1. ordered NiSe0.5S0.5 (Cmm2, No. 35): r2SCAN (remark: without LO-TO splitting) highest Γ-point phonon frequency 339 cm^-1
2. Cu2P7 (C2/m, No. 12), holes: r²SCAN+SOC (remark: The undoped crystal's own electrons and holes change the coefficient by 10 μV/K or more up to 10¹⁸ per cm³ at 900 K, and the second set's often at heavier doping and lower temperature too. Those values hang on the gap, and on giving electrons and holes the same relaxation time. r2SCAN usually makes a gap too narrow. HSE06 gives these bands a gap of 1.29 eV) Seebeck coefficient (1e+18 cm⁻³ doping, 300 K) 420 uV/K, Seebeck coefficient (1e+19 cm⁻³ doping, 300 K) 230 uV/K, Seebeck coefficient (1e+20 cm⁻³ doping, 300 K) 83 uV/K, Seebeck coefficient (1e+21 cm⁻³ doping, 300 K) 32 uV/K
3. rhodochrosite (manganese carbonate) (R-3c, No. 167): r²SCAN+U mean Mn on-site force constant 129 N/m, mean C on-site force constant 892 N/m, mean O on-site force constant 393 N/m
4. SrCa2Bi2 (P-3m1, No. 164): r²SCAN+rVV10 mean Sr on-site force constant 45 N/m, mean Ca on-site force constant 65 N/m, mean Bi on-site force constant 71 N/m
5. Ba2Zn(BO3)2 (R-3m): r2SCAN position of the strongest infrared absorption band 1209 cm^-1, infrared intensity I_IR of the strongest IR-active phonon 5304 km/mol, total infrared intensity 8332 km/mol, largest ω_LO among the polar modes 1323 cm^-1
6. Rb3SiF7 (P4/mbm, No. 127), n-type conduction: r²SCAN+SOC Seebeck coefficient (1e+18 cm⁻³ doping, 900 K) -546 uV/K, Seebeck coefficient (1e+19 cm⁻³ doping, 900 K) -349 uV/K, Seebeck coefficient (1e+20 cm⁻³ doping, 900 K) -166 uV/K
7. Cu2MgSiS4 (I-42m), electrons: r²SCAN+SOC Seebeck coefficient (1e+18 cm⁻³ doping, 600 K) -444 uV/K, Seebeck coefficient (1e+19 cm⁻³ doping, 600 K) -256 uV/K, Seebeck coefficient (1e+20 cm⁻³ doping, 600 K) -139 uV/K, Seebeck coefficient (1e+21 cm⁻³ doping, 600 K) -113 uV/K
8. silver nitrate (R3c, No. 161): r2SCAN refractive index n_⊥ for polarisation normal to c 1.961, refractive index for light polarized along the c axis 1.603 [measured: AgNO3 (Pbca): refractive index 1.729 (at 589 nm)]
9. sodium hexafluoroantimonate (Fm-3m, No. 225), holes: HSE06+SOC (remark: The holes are so heavy that they may hop rather than move in bands, which the calculation assumes) Seebeck coefficient (1e+18 cm⁻³ doping, 600 K) 884 uV/K, Seebeck coefficient (1e+19 cm⁻³ doping, 600 K) 685 uV/K, Seebeck coefficient (1e+20 cm⁻³ doping, 600 K) 487 uV/K, Seebeck coefficient (1e+21 cm⁻³ doping, 600 K) 288 uV/K
10. BiGaS3 (Ama2): r²SCAN and r²SCAN+rVV10 refractive index for light polarized along the a axis 2.799, refractive index for light polarized along the b axis 2.342, refractive index for light polarized along the c axis 2.684
11. BaCa2S3 (P-3m1, No. 164): r²SCAN+rVV10 and r²SCAN Fröhlich coupling constant α for electrons 1.70, e⁻ polaron binding energy 67 meV, electron polaron effective mass 0.63 m_0, hole Fröhlich coupling constant 2.02, h⁺ polaron binding energy 80 meV, polaronic hole mass 0.97 m_0
12. LiBaP (P63/mmc, No. 194): r²SCAN+rVV10 one-dimensional r.m.s. amplitude of vibration of lithium atoms at 0 K 0.091 Å, one-dimensional r.m.s. amplitude of vibration of barium atoms at 0 K 0.041 Å, one-dimensional r.m.s. amplitude of vibration of phosphorus atoms at 0 K 0.057 Å
13. CaZrO3 (R3c), holes: r²SCAN+SOC Seebeck coefficient (1e+18 cm⁻³ doping, 900 K) 910 uV/K, Seebeck coefficient (1e+19 cm⁻³ doping, 900 K) 712 uV/K, Seebeck coefficient (1e+20 cm⁻³ doping, 900 K) 514 uV/K, Seebeck coefficient (1e+21 cm⁻³ doping, 900 K) 316 uV/K
14. γ-InSe (R3m), holes: HSE06+SOC maximum power factor per unit relaxation time (PF/τ) at 300 K 5.4 ×10¹⁰ W/(m K² s), maximum power factor per unit relaxation time (PF/τ) at 600 K 13 ×10¹⁰ W/(m K² s), maximum power factor per unit relaxation time (PF/τ) at 900 K 22 ×10¹⁰ W/(m K² s)
15. yttrium pentaphosphide (P21/m, No. 11): r2SCAN position of the strongest infrared absorption band 477 cm^-1, infrared intensity I_IR of the strongest IR-active phonon 193 km/mol, total infrared intensity 783 km/mol, largest ω_LO among the polar modes 484 cm^-1
16. SrCu2F8 (I422, No. 97): HSE06 high-frequency dielectric constant 2.33, real part of the refractive index 1.53, birefringence Δn 0.075, normal-incidence reflectivity from ε_∞ 0.043, high-frequency polarizability α_∞ 11.8 Å³ per formula unit